We ran r²SCAN+rVV10 on MnLaC (P4/nmm, tetragonal) and found that its reflectance (450 nm) is 43 %, its reflectance (550 nm) is 47 %, its reflectance (633 nm) is 55 % and its reflectance (650 nm) is 56 %.
We ran r2SCAN meta-GGA on Ga2LaCa (Fm-3m, cubic) and found that its reflectance (450 nm) is 70 %, its reflectance (550 nm) is 68 %, its reflectance (633 nm) is 59 % and its reflectance (650 nm) is 58 %.
When GaTaPt2 (P6_3/mmc, hexagonal) is calculated with r2SCAN meta-GGA, the reflectance (450 nm) is 50 %, the reflectance (550 nm) is 49 %, the reflectance (633 nm) is 40 % and the reflectance (650 nm) is 39 %.
When Y5CaS6 (C2/m, monoclinic) is calculated with r2SCAN meta-GGA, the reflectance (450 nm) is 20 %, the reflectance (550 nm) is 73 %, the reflectance (633 nm) is 85 % and the reflectance (650 nm) is 86 %.
When ZnRhSr3 (Pmmn, orthorhombic) is calculated with r2SCAN meta-GGA, the reflectance (450 nm) is 56 %, the reflectance (550 nm) is 52 %, the reflectance (633 nm) is 49 % and the reflectance (650 nm) is 49 %.
We ran r2SCAN meta-GGA on Mn2RuGe (F-43m) and found that its reflectance (450 nm) is 50 %, its reflectance (550 nm) is 50 %, its reflectance (633 nm) is 54 % and its reflectance (650 nm) is 53 %.
When PdCo2Zr2Hf5 (P4/mbm, tetragonal) is calculated with r2SCAN meta-GGA, the reflectance (450 nm) is 52 %, the reflectance (550 nm) is 53 %, the reflectance (633 nm) is 52 % and the reflectance (650 nm) is 52 %.
When RhLaGe (P2_1/c, monoclinic) is calculated with r2SCAN meta-GGA, the reflectance (450 nm) is 50 %, the reflectance (550 nm) is 51 %, the reflectance (633 nm) is 51 % and the reflectance (650 nm) is 51 %.
When La2Pd4Zn3 (Cmce) is calculated with r2SCAN meta-GGA, the reflectance (450 nm) is 47 %, the reflectance (550 nm) is 50 %, the reflectance (633 nm) is 53 % and the reflectance (650 nm) is 54 %.
When RhRuP (Pnma, orthorhombic) is calculated with r2SCAN meta-GGA, the reflectance (450 nm) is 50 %, the reflectance (550 nm) is 49 %, the reflectance (633 nm) is 46 % and the reflectance (650 nm) is 46 %.
When RuLa5Si2 (Pbam, orthorhombic) is calculated with r2SCAN meta-GGA, the reflectance (450 nm) is 51 %, the reflectance (550 nm) is 50 %, the reflectance (633 nm) is 52 % and the reflectance (650 nm) is 52 %.
We ran r2SCAN meta-GGA on Al2RhFe (P4/mmm, tetragonal) and found that its reflectance (450 nm) is 45 %, its reflectance (550 nm) is 47 %, its reflectance (633 nm) is 54 % and its reflectance (650 nm) is 56 %.
We ran r2SCAN meta-GGA on Zr4CoAu (P4/mcc) and found that its reflectance (450 nm) is 53 %, its reflectance (550 nm) is 57 %, its reflectance (633 nm) is 59 % and its reflectance (650 nm) is 61 %.
We ran r²SCAN+rVV10 on In2Hg2ClF (Pmc2_1, orthorhombic) and found that its reflectance (450 nm) is 50 %, its reflectance (550 nm) is 49 %, its reflectance (633 nm) is 49 % and its reflectance (650 nm) is 48 %.
When CuRh3Zr8 (P4/mmm, tetragonal) is calculated with r2SCAN meta-GGA, the reflectance (450 nm) is 56 %, the reflectance (550 nm) is 60 %, the reflectance (633 nm) is 59 % and the reflectance (650 nm) is 59 %.
We ran r2SCAN meta-GGA on AlGa3Sr3 (C2/m, monoclinic) and found that its reflectance (450 nm) is 54 %, its reflectance (550 nm) is 50 %, its reflectance (633 nm) is 50 % and its reflectance (650 nm) is 51 %.